Sc3AlIn2N6 (P31m), on the lattice of Ga3AlIn2N6 by r²SCAN → total (electronic + ionic) dielectric constant 10
lanthanum yttriate (#156), under 10 GPa pressure by GGA-PBEsol → total (electronic + ionic) dielectric constant 18 [observed: LaYO3 (Pnma): static permittivity 29 (film, La2O3 and Y2O3 combined 1:1)]
Mg4SSeTe2 (P-42m), +0.5% biaxial strain in the (001) plane by GGA-PBEsol → total (electronic + ionic) dielectric constant 8
t-hafnium dioxide, under 15 GPa pressure by GGA-PBE → total (electronic + ionic) dielectric constant 34 [observed: HfO2 (phase not stated) at ambient pressure: static permittivity 25 (298 K)]
rock-salt AgCl (Fm-3m) by GGA-PBEsol → total (electronic + ionic) dielectric constant 12 [observed: static permittivity 11.1]
O8 Ti1 Zr3 (#215) by GGA-PBEsol → total (electronic + ionic) dielectric constant 31
B1 caesium fluoride by GGA-PBEsol → total (electronic + ionic) dielectric constant 9 [observed: static permittivity 7.77 (NaCl structure, 200 K)]
In2GaAlP4 (Cm), -3% biaxial strain in the (001) plane by r²SCAN → total (electronic + ionic) dielectric constant 11
Al4 N1 P3 (#215) by GGA-PBE (remark: doubtful) → total (electronic + ionic) dielectric constant 12
H1 I1 Na1 Rb1 (#99), under uniaxial strain of +1% in the [001] direction by GGA-PBE → total (electronic + ionic) dielectric constant 8
YSi2TaO8 (I-4m2), +1.5% shear strain between [001] and [110] by GGA-PBEsol → total (electronic + ionic) dielectric constant 13
cadmium dolomite (MgCdC2O6) by GGA-PBE → total (electronic + ionic) dielectric constant 8
Ba2 Cl1 P1 (#166), under uniaxial strain of -0.8% in the [11-20] direction by GGA-PBEsol (remark: doubtful) → total (electronic + ionic) dielectric constant 17
CdZnS2 (P-4m2) by GGA-PBEsol → total (electronic + ionic) dielectric constant 10
trigonal Se (P3221), +2.4% biaxial strain in the (0001) plane, other dimensions held by PBE+D3(BJ) (remark: doubtful) → total (electronic + ionic) dielectric constant 21 [observed: unstrained Se (hexagonal, P3121): static permittivity 8.5 (300 K)]
B1 Ba3 O3 P1 (#194), (0001) in-plane biaxial strain of +2%, no out-of-plane cell relaxation by GGA-PBEsol → total (electronic + ionic) dielectric constant 18